hexagonal AcCsSe2 (P6_3/mmc, No. 194), ε_biax = +1.6% in the (11-20) plane / r2SCAN meta-GGA / energy difference ΔE with respect to the unstrained lattice: 3.574 meV/atom / direction-averaged in-plane stress σip (positive for tension): 0.906 GPa
trigonal Al2In4PSb5 (P3m1, No. 156), ε_biax = +3% in the (0001) plane / HSE06 hybrid DFT / energy difference ΔE with respect to the unstrained lattice: 17.80 meV/atom / direction-averaged in-plane stress σip (positive for tension): 2.893 GPa
monoclinic silver carbonate, sheared by +1.5% between the [001] and [010] axes / vdW-DF / energy difference ΔE with respect to the unstrained lattice: 0.218 meV/atom / shear component of the stress tensor: 0.331 GPa
monoclinic Mo3S3Se2Te (Cm, No. 8), ε_biax = -1.5% in the (001) plane / MACE-MPA-0+D3(BJ) (machine-learned potential) / energy difference ΔE with respect to the unstrained lattice: 6.993 meV/atom / direction-averaged in-plane stress σip (positive for tension): -3.893 GPa
trigonal Sn2S3Te (P-3m1, No. 164), ε_biax = -0.5% in the (0001) plane / rVV10 / energy difference ΔE with respect to the unstrained lattice: 0.426 meV/atom / direction-averaged in-plane stress σip (positive for tension): -0.527 GPa
ZrRhSb (F-43m), +0.5% biaxial strain in the (110) plane / r2SCAN meta-GGA / energy difference ΔE with respect to the unstrained lattice: 0.776 meV/atom / direction-averaged in-plane stress σip (positive for tension): 1.259 GPa
InGa5Sb6 (P3m1), -2% biaxial strain in the (10-10) plane / r2SCAN meta-GGA / energy difference ΔE with respect to the unstrained lattice: 8.554 meV/atom / direction-averaged in-plane stress σip (positive for tension): -2.308 GPa
rhombohedral ZnMg3O4 (R-3m, No. 166), uniaxial strain ∥ [0001]: -0.5% / DFT (PBEsol) / energy difference ΔE with respect to the unstrained lattice: 0.291 meV/atom / applied uniaxial stress (σ > 0 for tension): -1.515 GPa
monoclinic SnCl2 (stannous chloride) (C2/m, No. 12), ε_biax = -1.2% in the (100) plane / rVV10 / energy difference ΔE with respect to the unstrained lattice: 0.611 meV/atom / direction-averaged in-plane stress σip (positive for tension): -0.297 GPa
Zn3Cd2In2S8 (F222), -3.6% biaxial strain in the (001) plane, other dimensions held / r2SCAN meta-GGA / energy difference ΔE with respect to the unstrained lattice: 24.46 meV/atom / direction-averaged in-plane stress σip (positive for tension): -5.088 GPa
H6O2ICl (R3m), -1% biaxial strain in the (0001) plane / r2SCAN+rVV10 / energy difference ΔE with respect to the unstrained lattice: 0.357 meV/atom / direction-averaged in-plane stress σip (positive for tension): -0.343 GPa
monoclinic ZnCaP (C2/m, No. 12), uniaxial strain ∥ [010]: +1% / DFT (PBEsol) / energy difference ΔE with respect to the unstrained lattice: 0.467 meV/atom / applied uniaxial stress (σ > 0 for tension): 0.717 GPa
trigonal Sn3Pb3S2Se4 (P-3m1, No. 164), uniaxial strain ∥ [1-100]: +1.5% / HISS+SOC / energy difference ΔE with respect to the unstrained lattice: 1.602 meV/atom / applied uniaxial stress (σ > 0 for tension): 0.793 GPa
rhombohedral Hg3MgSeTe3 (R3m, No. 160), ε_biax = -1.6% in the (0001) plane / PET-OMat-S (machine-learned potential) / energy difference ΔE with respect to the unstrained lattice: 3.931 meV/atom / direction-averaged in-plane stress σip (positive for tension): -1.131 GPa
tetragonal Cd2RbCsP2 (P4mm, No. 99), ε_biax = +1.6% in the (001) plane, all other strains zero / r2SCAN+D4+SOC / energy difference ΔE with respect to the unstrained lattice: 3.451 meV/atom / direction-averaged in-plane stress σip (positive for tension): 1.157 GPa
rhombohedral SnNa2GeCl6 (R3, No. 146), uniaxial strain ∥ [1-100]: -1% / r2SCAN meta-GGA / energy difference ΔE with respect to the unstrained lattice: 0.083 meV/atom / applied uniaxial stress (σ > 0 for tension): -0.088 GPa
orthorhombic In4PAsSb2 (Pmm2, No. 25), ε_biax = +1% in the (001) plane, all other strains zero / r2SCAN meta-GGA / energy difference ΔE with respect to the unstrained lattice: 2.054 meV/atom / direction-averaged in-plane stress σip (positive for tension): 1.042 GPa
orthorhombic AlIn4P4Sb (Imm2, No. 44), uniaxial strain ∥ [010]: +1.5% / DFT (PBEsol) / energy difference ΔE with respect to the unstrained lattice: 1.502 meV/atom / applied uniaxial stress (σ > 0 for tension): 1.233 GPa
Ga4NP2As (Cm), +2.4% biaxial strain in the (001) plane / DFT (PBEsol) / energy difference ΔE with respect to the unstrained lattice: 10.55 meV/atom / direction-averaged in-plane stress σip (positive for tension): 3.775 GPa
tetragonal Zn4HgTe5 (I-4m2, No. 119), sheared by +3.6% between the [100] and [001] axes / PET-OMat-S (machine-learned potential) / energy difference ΔE with respect to the unstrained lattice: 3.333 meV/atom / shear component of the stress tensor: 0.974 GPa
tetragonal Al2In2CaBaTe8 (P422, No. 89), ε_biax = -1% in the (001) plane / DFT (PBEsol) / energy difference ΔE with respect to the unstrained lattice: 1.130 meV/atom / direction-averaged in-plane stress σip (positive for tension): -0.546 GPa
tetragonal Zr2SiGeO8 (I-4m2, No. 119), ε_biax = -1% in the (110) plane / r2SCAN meta-GGA / energy difference ΔE with respect to the unstrained lattice: 2.280 meV/atom / direction-averaged in-plane stress σip (positive for tension): -3.231 GPa
cubic GaCuC4N4 (P-43m, No. 215), uniaxial strain ∥ [111]: +0.75% / r2SCAN meta-GGA / energy difference ΔE with respect to the unstrained lattice: 0.056 meV/atom / applied uniaxial stress (σ > 0 for tension): 0.125 GPa
wurtzite zinc oxide (P6_3mc, No. 186), ε_biax = +1.6% in the (10-10) plane / DFT (PBEsol) / energy difference ΔE with respect to the unstrained lattice: 2.839 meV/atom / direction-averaged in-plane stress σip (positive for tension): 2.958 GPa